First-principles data

Formula & Symmetry & Case & Functional & Remark & Result \\
\hline
monoclinic ordered In0.4Al0.4Ga0.2N & C2 & - & PET-OMat-S (machine-learned potential) & - & enthalpy of formation -0.64 eV atom⁻¹ \\
trigonal Sc2YN3 & P-3m1 & - & revPBE & - & cell volume per atom 12.8 A^3/atom \\
trigonal ordered Hf0.5Zr0.5Br1.5Cl1.5 & P31m & under 2 GPa & PBE+D3(BJ) & - & cell volume per atom 25.8 A^3/atom \\
monoclinic PtHfS4 & P2/m & - & PBE+D3(BJ) & - & ρ 7.035 g/cm³; average nearest-neighbour interatomic distance 2.441 angstrom; lattice parameter along the a axis 5.634 angstrom; b lattice parameter 3.590 angstrom; lattice parameter c 5.862 angstrom; conventional unit cell angle β 92.31 degrees \\
orthorhombic calcium difluoride & Pmc21 & - & PBE+D3(BJ) & - & ΔE relative to Pnma 184.9 meV/atom \\
tungsten(IV) sulfide & - & 2D form & PBEsol & - & work function Φ 4.90 eV \\
trigonal Ga3PAs2 & P3m1 & - & PBEsol & - & orientationally averaged effective hole mass (harmonic average) 0.115 m_0; G_Hill 46.36 GPa; modulus of elasticity (Hill average) 115.1 GPa; C11 143.6 GPa; C12 43.33 GPa \\
orthorhombic GeSb2S2Te2 & Imm2 & - & PBE+rVV10L & - & theoretical Eg 0.00 eV \\
tetragonal Sn2Co4Lu & P42/mnm & - & PBE & - & cell volume per atom 16.2 A^3/atom \\
GaTe & P63/mmc & on the lattice of GaSe & revPBE & - & density of states within about 0.2 eV of the Fermi energy 0.042 states/eV per atom \\
monoclinic ZnCd6STe6 & Cm & +1% equibiaxial strain in (100) & PBEsol & - & maximum distance from Cd to its first-shell neighbors 2.829 angstrom; εzz (z normal to the (100) plane) -0.841 % \\
hexagonal TaSi & P63/mmc & - & r2SCAN & doubtful & mean carrier speed at the Fermi energy 4.070 10⁵ m/s \\
Ga5AlAs5Bi & P3m1 & - & HSE03 & - & theoretical Eg 0.00 eV \\
orthorhombic GaCuSTe & I212121 & -1.6% equibiaxial strain in (010) & PBE+D3(BJ) & - & cell volume per atom 22.4 A^3/atom \\
MnP-type NiSi & Pnma & +2.4% biaxial strain in the (001) plane, other dimensions held & MACE-MPA-0 (machine-learned potential) & - & strain energy Es 15.57 meV/atom; ⟨σ∥⟩ (tension positive) 8.057 GPa \\
tetragonal Cd4PbS4Se & I-4m2 & -3% equibiaxial strain in (100) & LDA & - & CBM effective mass 0.22 m_0 \\